Simulation summary

When Sc4Se5S (Fdd2) is calculated with GGA-PBEsol, the average volume per atom is 22.7 Å3/atom.

When RuTi$_2$Zr$_2$ (R$\bar{3}$m, rhombohedral) is calculated with r²SCAN, the average volume per atom is 18.5 Å3/atom.

We ran SCAN+rVV10 on Sc2NiAs (Amm2) (-3% biaxial strain in the (001) plane) and found that its average volume per atom is 16.7 Å3/atom.

When SbH (P2$_1$/m, monoclinic) is calculated with HSE06+D3(BJ), the average volume per atom is 18.5 Å3/atom.